HSE06 on r2SCAN geometries run on In-Ga-Zn oxide (amorphous, 1:2:1 metal atomic ratio), O atom (bonded to 1 In and 3 Ga; 3.38 Å from the defect) at an O vacancy with one H 2.3 Å away (charge -1; as H on metal; the missing O was bonded to 1 In, 2 Ga and 1 Zn; the metals nearest to the vacant site are Ga at 1.6 Å, In at 1.7 Å, Ga at 2.5 Å, Zn at 2.6 Å and In at 3.7 Å) (remark: such values missed their lab check; a learned potential made the glass; metals trap two of the electrons, and in HSE06 such forms are almost never as stable as charge +1) finished: nuclear quadrupole coupling constant C_Q of ¹⁷O = 4.06 MHz
r²SCAN run on amorphous-phase Ga2O3, O atom (bonded to 3 Ga; 3.84 Å from the defect) at an O vacancy holding one H (charge +1; as H on metal; the missing O was bonded to 3 Ga; nearest metals Ga at 1.7 Å, Ga at 1.9 Å, Ga at 2.3 Å, Ga at 3.0 Å and Ga at 3.7 Å) (remark: such values missed their lab check; a learned potential made the glass) finished: nuclear quadrupole coupling constant C_Q of ¹⁷O = 5.66 MHz, electric field gradient asymmetry parameter = 0.43
HSE06 on r2SCAN geometries run on amorphous Ga-Zn-O with Ga:Zn = 5:1, O atom (bonded to 3 Ga; 2.94 Å from the defect) at an O vacancy holding one H (charge +1; as H on metal; the missing O was bonded to 2 Ga and 1 Zn; nearest metals Ga at 1.8 Å, Ga at 2.2 Å, Zn at 2.4 Å, Ga at 2.9 Å and Ga at 3.1 Å) (remark: such values missed their lab check; a learned potential made the glass) finished: nuclear quadrupole coupling constant C_Q of ¹⁷O = 6.16 MHz
HSE06 on r2SCAN geometries run on InGaZnO4 (amorphous, low density, 5.53 g/cm³), O atom (bonded to 1 Ga and 2 Zn; 2.76 Å from the defect) at two interstitial H from a split H2 (charge 0; as one H on metal and a hydroxyl; the metals nearest to either H are Zn at 1.7 Å, Zn at 1.7 Å, Zn at 2.3 Å, Ga at 2.4 Å and Ga at 2.6 Å) (remark: such values missed their lab check; a learned potential made the glass) finished: nuclear quadrupole coupling constant C_Q of ¹⁷O = 4.88 MHz
r²SCAN run on amorphous In-Zn oxide (In:Zn = 2:1), O atom (bonded to 4 In at 2.05 to 2.29 Å), defect-free, quenched sample 3 (remark: such values missed their lab check; a learned potential made the glass) finished: nuclear quadrupole coupling constant C_Q of ¹⁷O = -2.68 MHz, electric field gradient asymmetry parameter = 0.53
HSE06 on r2SCAN geometries run on amorphous In-Ga oxide (In:Ga = 1:2), O atom (bonded to 3 Ga at 1.88 to 1.92 Å), defect-free, quenched sample 4 (remark: such values missed their lab check; a learned potential made the glass) finished: nuclear quadrupole coupling constant C_Q of ¹⁷O = 5.10 MHz
HSE06 on r2SCAN geometries run on amorphous In-Zn-O with In:Zn = 5:1, O atom (bonded to 3 In and 1 Zn at 2.01 to 2.22 Å), defect-free, melt-quenched sample 7 (remark: such values missed their lab check; a learned potential made the glass) finished: nuclear quadrupole coupling constant C_Q of ¹⁷O = -2.12 MHz
HSE06 on r2SCAN geometries run on amorphous Ga-Zn-O with Ga:Zn = 1:5, O atom (bonded to 1 Ga and 2 Zn at 1.83 to 1.94 Å), defect-free, melt-quenched sample 5 (remark: such values missed their lab check; a learned potential made the glass) finished: nuclear quadrupole coupling constant C_Q of ¹⁷O = 3.55 MHz
HSE06 on r2SCAN geometries run on amorphous In-Ga-Zn oxide (In:Ga:Zn = 2:3:1), O atom (bonded to 1 In, 1 Ga and 1 Zn at 1.84 to 2.06 Å), defect-free, quenched sample 4 (remark: such values missed their lab check; a learned potential made the glass) finished: nuclear quadrupole coupling constant C_Q of ¹⁷O = 5.84 MHz
LAK on r2SCAN geometries run on amorphous In-Ga oxide (In:Ga = 2:1), O atom (neighbours In at 2.03 Å (which has 6 O), In at 2.07 Å (5 O), In at 2.15 Å (6 O); 2.72 Å from the defect) at an O vacancy holding one H (charge +1; as H on metal; the missing O was bonded to 2 In and 2 Ga; nearest metals Ga at 1.8 Å, Ga at 2.6 Å, In at 2.7 Å, Ga at 3.5 Å and Ga at 3.5 Å) (remark: such values missed their lab check; a learned potential made the glass; includes a lasting rearrangement of the glass) finished: nuclear quadrupole coupling constant C_Q of ¹⁷O = 5.32 MHz, electric field gradient asymmetry parameter = 0.45
HSE06 on r2SCAN geometries run on In-Ga-Zn oxide (amorphous, 3:2:1 metal atomic ratio), O atom (bonded to 3 In and 1 Ga at 1.94 to 2.50 Å), defect-free, melt-quenched sample 5 (remark: such values missed their lab check; a learned potential made the glass) finished: nuclear quadrupole coupling constant C_Q of ¹⁷O = 4.16 MHz
LAK on r2SCAN geometries run on amorphous In-Ga-Zn oxide (In:Ga:Zn = 5:1:3), O atom (bonded to 4 In; 3.42 Å from the defect) at an O vacancy (charge +2; the missing O was bonded to 2 In and 2 Zn; nearest metals Zn at 2.4 Å, In at 2.6 Å, Zn at 2.6 Å, In at 2.7 Å and In at 3.3 Å) (remark: such values missed their lab check; a learned potential made the glass; includes a lasting rearrangement of the glass) finished: nuclear quadrupole coupling constant C_Q of ¹⁷O = 2.67 MHz
HSE06 on r2SCAN geometries run on In-Ga-Zn oxide (amorphous, 1:4:1 metal atomic ratio), O atom (neighbours Ga at 1.88 Å (which has 4 O), Zn at 1.95 Å (3 O), In at 2.16 Å (5 O); 2.08 Å from the defect) at an O vacancy holding one H (charge -1; as H on metal; the missing O was bonded to 1 In, 1 Ga and 1 Zn; nearest metals Ga at 1.7 Å, In at 2.0 Å, Zn at 2.2 Å, Ga at 3.2 Å and Ga at 3.7 Å) (remark: such values missed their lab check; a learned potential made the glass; metals trap two of the electrons, and in HSE06 such forms are almost never as stable as charge +1) finished: nuclear quadrupole coupling constant C_Q of ¹⁷O = 4.90 MHz, electric field gradient asymmetry parameter = 0.27
LAK on r2SCAN geometries run on In-Ga-Zn oxide (amorphous, 5:1:6 metal atomic ratio), O atom (bonded to 1 In and 3 Zn; 3.48 Å from the defect) at an O vacancy (charge +2; the missing O was bonded to 1 In, 1 Ga and 2 Zn; nearest metals Zn at 1.9 Å, Zn at 2.2 Å, Ga at 2.4 Å, In at 2.6 Å and Zn at 3.1 Å) (remark: such values missed their lab check; a learned potential made the glass) finished: nuclear quadrupole coupling constant C_Q of ¹⁷O = 1.28 MHz
r²SCAN run on amorphous In-Ga-Zn oxide (In:Ga:Zn = 1:3:2), O atom (bonded to 2 Ga and 1 Zn at 1.82 to 2.00 Å), defect-free, quenched sample 8 (remark: such values missed their lab check; a learned potential made the glass) finished: nuclear quadrupole coupling constant C_Q of ¹⁷O = 5.57 MHz, electric field gradient asymmetry parameter = 0.08
HSE06 on r2SCAN geometries run on In-Ga-Zn oxide (amorphous, 3:1:1 metal atomic ratio), O atom (bonded to 3 In at 2.07 to 2.10 Å), defect-free, melt-quenched sample 5 (remark: such values missed their lab check; a learned potential made the glass) finished: nuclear quadrupole coupling constant C_Q of ¹⁷O = 4.16 MHz